Simulation summary

orthorhombic Cu$_{3}$Co (Immm, no. 71) was studied in r2SCAN meta-GGA, where its ΔH$_{f}$ equals 0.16 eV atom⁻¹.

Ga4AlAs3Sb2 (Imm2) was studied in r2SCAN meta-GGA, where its ΔH$_{f}$ equals -0.37 eV atom⁻¹.

Within HSE06 hybrid DFT, hexagonal SrAgPb (P-62m, no. 189) is found to have a ΔH$_{f}$ of -0.39 eV atom⁻¹.

Within PET-OMat-S (machine-learned potential), monoclinic TiMoReTe$_{6}$ (Cm, no. 8) (remark: doubtful: it includes the strain energy of another functional's geometry) is found to have a ΔH$_{f}$ of -0.27 eV atom⁻¹.

Within HSE06 hybrid DFT, trigonal In$_{5}$AlP$_{4}$As$_{2}$ (P3m1, no. 156) (remark: doubtful: it includes the strain energy of another functional's geometry) is found to have a ΔH$_{f}$ of -0.38 eV atom⁻¹.

CdB2C8N8 (P-3m1) was studied in PET-MAD-S 1.6+D3(BJ) (machine-learned potential), where its ΔH$_{f}$ equals 0.17 eV atom⁻¹.

triclinic AlGa$_{3}$PAs$_{2}$Sb (P1, no. 1) was studied in HSE06 hybrid DFT, where its ΔH$_{f}$ equals -0.43 eV atom⁻¹.

rhombohedral Sn$_{5}$Si$_{8}$C (R3m, no. 160) was studied in SevenNet-0 (machine-learned potential) (remark: doubtful: it relaxed to a cell whose proportions differ from the given one's by over 8%), where its ΔH$_{f}$ equals 0.34 eV atom⁻¹.

trigonal C$_{9}$Si$_{7}$ (P3m1, no. 156) was studied in DFT-LDA (remark: doubtful: it includes the strain energy of another functional's geometry), where its ΔH$_{f}$ equals 0.46 eV atom⁻¹.

Co3As (Pm-3n) was studied in DFT-LDA (remark: doubtful: it includes the strain energy of another functional's geometry), where its ΔH$_{f}$ equals 0.10 eV atom⁻¹.

NaYIn2Br6 (R3) was studied in WC (remark: doubtful: it includes the strain energy of another functional's geometry), where its ΔH$_{f}$ equals -1.43 eV atom⁻¹.

YRh2AlGe (P4/nmm) was studied in SevenNet-0 (machine-learned potential), where its ΔH$_{f}$ equals -0.97 eV atom⁻¹.

cubic MgScRhPt (F-43m, no. 216) was studied in PET-MAD-S 1.6 (machine-learned potential), where its ΔH$_{f}$ equals -1.02 eV atom⁻¹.

BaRhAsO6 (P-31c) was studied in vdW-DF-C09 (remark: doubtful: it includes the strain energy of another functional's geometry), where its ΔH$_{f}$ equals -1.61 eV atom⁻¹.

tetragonal Ca$_{4}$BiS$_{2}$Cl (I4/mmm, no. 139) was studied in DFT-LDA (remark: doubtful: it includes the strain energy of another functional's geometry), where its ΔH$_{f}$ equals -1.86 eV atom⁻¹.

Within MACE-MPA-0 (machine-learned potential), orthorhombic Sn$_{4}$Zn$_{4}$Te$_{3}$Se$_{5}$ (Cmm2, no. 35) (Cmm2 ordering, 25% unlike pairs) (remark: doubtful: it includes the strain energy of another functional's geometry) is found to have a ΔH$_{f}$ of -0.39 eV atom⁻¹.

rhombohedral La$_{2}$FeZnO$_{6}$ (R-3, no. 148) was studied in HSE06 hybrid DFT (remark: doubtful: it includes the strain energy of another functional's geometry), where its ΔH$_{f}$ equals -2.50 eV atom⁻¹.

AlBiSe (Cmc21) was studied in DFT (PBEsol), where its ΔH$_{f}$ equals -0.37 eV atom⁻¹.

Within SevenNet-0 (machine-learned potential), orthorhombic LiFeN (Pmn2$_{1}$, no. 31) is found to have a ΔH$_{f}$ of -0.39 eV atom⁻¹.

Within PET-MAD-S 1.6 (machine-learned potential), monoclinic Ga$_{4}$PAsBiSb (Pm, no. 6) is found to have a ΔH$_{f}$ of -0.22 eV atom⁻¹.

Within HSE06 hybrid DFT, monoclinic La$_{4}$GeAsTe$_{2}$ (P2/m, no. 10) is found to have a ΔH$_{f}$ of -1.71 eV atom⁻¹.

Within DFT (PBEsol), orthorhombic PdGe$_{2}$ (Cmce, no. 64) is found to have a ΔH$_{f}$ of -0.29 eV atom⁻¹.

tetragonal Ti$_{5}$Pt$_{3}$ (P4/mmm, no. 123) was studied in MACE-MPA-0 (machine-learned potential) (remark: doubtful: it relaxed to a cell whose proportions differ from the given one's by over 8%), where its ΔH$_{f}$ equals -0.75 eV atom⁻¹.

Within SCAN+rVV10, trigonal CaPb$_{2}$Te$_{3}$ (P-3m1, no. 164) is found to have a ΔH$_{f}$ of -0.84 eV atom⁻¹.

rhombohedral CoRh$_{3}$Bi$_{4}$S$_{4}$ (R3, no. 146) was studied in r2SCAN meta-GGA, where its ΔH$_{f}$ equals -0.42 eV atom⁻¹.

Within TPSS, tetragonal VMn$_{2}$ (I4/mmm, no. 139) (remark: doubtful: it includes the strain energy of another functional's geometry) is found to have a ΔH$_{f}$ of -0.12 eV atom⁻¹.

Within SevenNet-l3i5 (machine-learned potential), monoclinic ordered Mg$_{0.125}$Zn$_{0.875}$O (Cm, no. 8) is found to have a ΔH$_{f}$ of -1.59 eV atom⁻¹.

Within GAM, trigonal KIrS$_{2}$ (P-3m1, no. 164) is found to have a ΔH$_{f}$ of -0.47 eV atom⁻¹.

tetragonal Ta$_{5}$Cr$_{4}$Co (P4/mmm, no. 123) was studied in PET-OMat-S (machine-learned potential), where its ΔH$_{f}$ equals -0.07 eV atom⁻¹.

Within DFT-LDA, rhombohedral ordered Hf$_{0.8}$Ti$_{0.2}$C (R-3m, no. 166) (remark: doubtful: it includes the strain energy of another functional's geometry) is found to have a ΔH$_{f}$ of -1.03 eV atom⁻¹.

Within DFT (PBEsol), cubic Sr$_{2}$FeMoS$_{6}$ (Fm-3m, no. 225) is found to have a ΔH$_{f}$ of -0.94 eV atom⁻¹.

Heusler TiRu2Al (Fm-3m) was studied in TM, where its ΔH$_{f}$ equals -0.75 eV atom⁻¹.